Computed values

Formula; System; Functional; Remark; Result
the reaction HI* → H* + I* on Ru(0001); -; rev-vdW-DF2; "this method missed its lab check; the path may rise further; only an estimate, as no saddle converged"; "activation barrier relative to the adsorbed reactant 0.00 eV; TS energy vs. gas-phase reactant -0.78 eV"
Ir(111) with one Ir atom 4.4 Å below the surface replaced by Mg; -; BEEF-vdW on rescaled rev-vdW-DF2 geometries; the same calculation in rev-vdW-DF2 missed its lab check on pure metals; substitution energy E_sub (Mg on the Ir site, elemental solid reference states) -0.48 eV
the gas-phase reaction SnH3(OtBu) → SnH3 + OtBu; -; PBE0-D3(BJ); not checked against measurements; "BDE at 298 K 308.8 kJ/mol; reaction entropy change at 298 K, 1 bar 162 J/(mol K)"
unsupported (100) nanosheet comprising 6 cationic layers of orthorhombic Pbcn-HfO2; indexed on a 4.9 × 5.7 × 5.2 Å cell, bare; r2SCAN+rVV10; not checked against measurements; "average cation Bader charge in cation layer 1 from the surface (averaged over both surfaces) 2.54 e; average cation Bader charge in cation layer 2 from the surface (averaged over both surfaces) 2.66 e; average cation Bader charge in cation layer 3 from the surface (averaged over both surfaces) 2.67 e"
polar orthorhombic (Pca21) Hf0.5Zr0.5O2 with Sr on 3.12% of the cation sites and compensating vacancies on 1.56% of the O sites; (001) film at +2% biaxial strain, one quasi-random Zr16Hf15SrO63 cell, single domain, axis 1 the long one and 3 along the polarization as counted from fluorite; PBEsol; not checked against measurements; "elastic stiffness coefficient c44 (Voigt notation) 77 GPa; elastic stiffness coefficient c55 (Voigt notation) 62 GPa; elastic stiffness coefficient c66 (Voigt notation) 93 GPa"
F-terminated MgO(111) (initial bridging fluorine coverage 13.1 nm⁻²) with 1.1 O per nm² exchanged for 2 F each; removal of one surface atom as MgF2(g), 0.92 nm² cell; RPBE//r2SCAN+rVV10; "not checked against measurements; a rebuilt layer, which a real surface needn't reach; an upper bound"; E_rem, lowest value among the sites found, any ligands sourced from the surface 3.28 eV
NH2/NH-terminated β-Si3N4(0001) (6.0 NH2 nm⁻², 6.0 NH nm⁻²); band of the symmetric N-H stretch of hydrogen-bonded NH2 bonded to Si (one mode per cell) at the reacting site after the step N-H* + HfCp(NMe2)3 → N-Hf(C5H5)(NMe2)2* + HNMe2, 1.5 nm² cell; r2SCAN+rVV10; the product may have lower forms; "mean length of the bonds involved in the stretch 1.016 Å; Cartesian force constant of the bonded pair projected onto the bond axis 39.9 eV/Å²; length of the H···N hydrogen bond 2.19 Å"
reaction Mo((CH3)3CN)* → Mo* + (CH3)3CN* on Mo/N-terminated β-Mo2N(001); -; harmonic transition-state theory on optB88-vdW//rev-vdW-DF2; "the same calculation in rev-vdW-DF2 missed its lab check on barriers; the barrier may be too low, as DFT didn't follow the whole path"; lg(k_rev/s⁻¹) at 300 °C, site-normalised, unit coverages 6.9
*CH3CHCH2N(CH3)CH3 → *CH3N(CH3)CH2CHCH2 + *H on the Ni/Si-terminated NiSi(111) facet; -; optB88-vdW//rev-vdW-DF2; the same calculation in rev-vdW-DF2 missed its lab check; activation barrier relative to the adsorbed reactant 1.72 eV
free-standing ZrO2 slab (parent phase: polar orthorhombic Pca21, orientation: (110), cation layers: 8); polar axis c, with 3 × (O replaced by 2 F) on each face per 37 Å² cell; one-shot HSE06 on r2SCAN+rVV10 orbitals and geometries; "not checked against measurements; it may have no barrier to the lower form; only metastable; the k-mesh can miss a band edge"; "depth of the bulk conduction band minimum below the higher of the two surface vacuum levels 4.77 eV; Eea relative to the bulk conduction-band edge (face with the lower vacuum energy) 4.65 eV"
substitutional nitrogen impurity (N_O) in amorphous In-Ga-Zn-O of composition In:Ga:Zn = 2:1:3; at an O site originally bonded to Zn at 1.88 Å, Zn at 1.92 Å, In at 2.04 Å; HISS; "a learned potential made the glass; not checked against measurements, and a related check on crystals missed; a single hole may be bound too weakly; one site in one model; includes a lasting rearrangement of the glass"; "(+1/0) CTL below the CBM 0.36 eV; (+1/0) CTL above the VBM 2.84 eV"
interstitial H near the interface of amorphous HfO2 on amorphous InGaZnO4; 5.2 Å into the amorphous HfO2 from interface 1, bonded to 1 O at charge +1, bonded to 2 Hf at charge -1; HSE06; "one site in one model; shallow levels aren't counted"; lowest-formation-energy charge state across the whole amorphous InGaZnO4 band gap 1 e